amorphous-phase GeSe2, one Xe atom, lowest-energy site in one cell, centered 3.56 Å from the nearest atom of the pristine glass, shortest contact Xe–Se 3.78 Å by PBE0-D3(BJ) on r2SCAN+rVV10 geometries (remark: not checked against measurements; a learned potential made the glass) → solution energy (from the free gas, negative if bound) -0.39 eV
θ-Al2O3 (space group C2/m), Hf on Al's site next to interstitial H, charge -2, Cs symmetry by RPBE at r2SCAN's lattice → mean distance from H to 2 Al neighbours (for the defect's H, 100-site cell, one k-point) 1.762 Å
Si(111), with one H on each top Si atom, then modified (added HF: 1.7 per nm²), recoil ejection of H from the surface, kick along the outward normal to the H atom, which has 1 H-Si bond to the surface and is outermost, 1.15 nm² cell at 0 K by r2SCAN (remark: Bader's method divides the host's own bonds unreliably) → mean Bader charge of the Si bonded to it (before the kick) 2.07 e
amorphous Ga-Zn oxide (Ga:Zn = 5:1), O atom (bonded to 2 Ga; 2.61 Å from the defect) at interstitial H (charge -1; as H on metal; nearest metals Ga at 1.6 Å, Ga at 1.7 Å, Ga at 2.8 Å, Ga at 3.0 Å and Ga at 3.1 Å) by r2SCAN (remark: not checked against measurements; a learned potential made the glass; usually not the lowest form at this charge; without the cell's charged background, about 0.2 eV higher per unit of positive charge; with the core hole its sign may differ) → initial-state O 1s binding-energy shift (relative to its element's mean in the defect-free film) -0.09 eV, initial-state O 1s binding-energy shift (relative to the same atom without the defect) -0.09 eV
reaction Ru(hfac)2(CO)2* + O* → Ru(hfac)2(CO)* + CO2* on Ru(0001) precovered with 5.0 O per nm², 1.59 nm² cell, hfac: hexafluoroacetylacetonate by rev-vdW-DF2 (remark: this method missed its lab check on clean surfaces' barriers; the barrier may be too high, as the path starts above the reactants' lowest state; a lower path, on which other bonds change too, may exist; the clean surface's cell may differ in width) → energy of the transition state less that on the clean surface, both relative to the gas 1.63 eV
surface reaction C2H5_ads → CH3_ads + CH2_ads at the Al/Ru-terminated (110) surface of RuAl by harmonic transition-state theory on optB88-vdW//rev-vdW-DF2 (remark: the same calculation in rev-vdW-DF2 missed its lab check on barriers) → log10 of the forward rate constant in s⁻¹ (200 °C) 2.5, log10 of the forward rate constant in s⁻¹ (300 °C) 4.5, log10 of the forward rate constant in s⁻¹ (400 °C) 5.9, log10 of the backward rate constant in s⁻¹ (300 °C, per site at unit coverages) 4.1
GaSb (F-43m) with Zn on 6.25% of the Ga sites (1.1×10²¹ cm⁻³), periodic array of neutral dopants, at the undoped r2SCAN+rVV10 lattice, no spin-orbit coupling by HSE06 on r2SCAN geometries (remark: not checked against measurements) → energy of the conduction valley at L relative to the band edge (undoped host) 0.178 eV, change on doping in the energy of the conduction valley at L relative to the band edge -0.025 eV, energy of the conduction valley at 0.81 of the way from Γ to X relative to the band edge (undoped host) 0.527 eV, change on doping in the energy of the conduction valley at 0.81 of the way from Γ to X relative to the band edge -0.042 eV
C (space group Fd-3m), Mg–vacancy pair (MgC–VC), μ_tot(q = +1) = 1 μB, μ_tot(q = 0) = 0 μB by HSE06 (remark: the spin is unsure; may be a broken-symmetry spin state) → transition level above valence band (+1/0) 0.37 eV, transition level below conduction band (+1/0) 4.93 eV